{"formula": "Na2 Sb2 Se3 Te1", "sg": "Pm, #6", "case": "-2% biaxial strain in the (001) plane", "xc": "PBE+D3(BJ)", "E(ε) − E(0) [meV/atom]": 5.234, "mean in-plane stress (negative in compression) [GPa]": -1.603}
{"formula": "La4 Lu1 O12 Sc3", "sg": "P-1, #2", "case": "+4.5% shear strain between [010] and [100]", "xc": "PBE", "orientationally averaged effective hole mass (harmonic average) [mₑ]": 1.162}
{"formula": "Ge2SbSe2I3", "sg": "Cmcm", "xc": "rev-vdW-DF2", "mean atomic volume [Å3/atom]": 30}
{"formula": "As3 In5 P2", "sg": "Imm2, #44", "case": "+1.5% biaxial strain in the (010) plane", "xc": "r2SCAN", "longest In bond length in the first coordination shell [angstrom]": 2.657, "εzz (z normal to the (010) plane) [%]": -0.954}
{"formula": "L12 NiPt3", "sg": "Pm-3m, #221", "xc": "LDA", "mean atomic volume [Å3/atom]": 14}
{"formula": "Cs1 Na1 Te1", "sg": "P4/nmm, #129", "xc": "PBE", "mean atomic volume [Å3/atom]": 46}
{"formula": "Ge1 La2 Mo1 N4", "sg": "P-6m2, #187", "xc": "PET-MAD-S 1.6 (machine-learned potential)", "mean atomic volume [Å3/atom]": 14}
{"formula": "As1 Li2 O6 Ta1", "sg": "R3, #146", "xc": "PET-OMat-S (machine-learned potential)", "Hill-averaged shear modulus GH [GPa]": 118.2, "isotropic Young's modulus in the Voigt–Reuss–Hill (VRH) scheme [GPa]": 281.5, "C11 [GPa]": 282.1, "C12 [GPa]": 45.10, "C13 [GPa]": 102.7, "C33 [GPa]": 318.0}
{"formula": "Se4 V1 Zr1", "sg": "Pc, #7", "xc": "SevenNet-l3i5 (machine-learned potential)", "remark": "doubtful: it relaxed to a cell whose proportions differ from the given one's by over 8%; without LO-TO splitting", "ω_max(Γ) [cm⁻¹]": 225}
{"formula": "B1 Fe1 Ni1 P1", "sg": "Pm, #6", "case": "at 6 GPa", "xc": "revPBE", "theoretical VBM–CBM gap [eV]": 0.0}
{"formula": "Bi1 Br6 Cu1 K2", "sg": "Fm-3m, #225", "case": "at 4 GPa", "xc": "RPBE", "mean atomic volume [Å3/atom]": 31}
{"formula": "Al1 Cu1", "sg": "P-6m2, #187", "xc": "PBE", "remark": "without LO-TO splitting", "ω_max(Γ) [cm⁻¹]": 301}